Computed values

compound, system, method, remark, result
CH3CH(CH3)OH(ads) → CH3C(CH3)OH(ads) + H(ads) on Ru(0001) at a CH3 precoverage of 5.9 nm⁻², in-plane cell area 1.02 nm², harmonic transition-state theory on r2SCAN+rVV10//rev-vdW-DF2, "the same calculation in rev-vdW-DF2 missed its lab check on clean surfaces' barriers; may be too fast, as any rise to the separated fragments isn't counted", "log10 of the forward rate coefficient in s⁻¹ at 200 °C -0.7; log10 of the forward rate coefficient in s⁻¹ at 300 °C 1.5; log10 of the forward rate coefficient in s⁻¹ at 400 °C 3.0; common logarithm of the reaction probability per surface collision from the gas phase at 300 °C, layer blocking not included -9.5"
Ir(chd)(ads) + O(ads) → Ir(cyclo[CH2CHCHCHCHCH])(ads) + OH(ads) on Ir(100), "chd: 1,3-cyclohexadiene", harmonic transition-state theory on optB88-vdW//rev-vdW-DF2, the same calculation in rev-vdW-DF2 missed its lab check on barriers, "log10 of the site-normalized forward rate constant in s⁻¹ at unit coverages, 200 °C 5.0; log10 of the site-normalized forward rate constant in s⁻¹ at unit coverages, 300 °C 6.3; log10 of the site-normalized forward rate constant in s⁻¹ at unit coverages, 400 °C 7.3; log10 of the reverse rate coefficient in s⁻¹ per surface site at 300 °C, for unit coverages of the reacting species 3.4"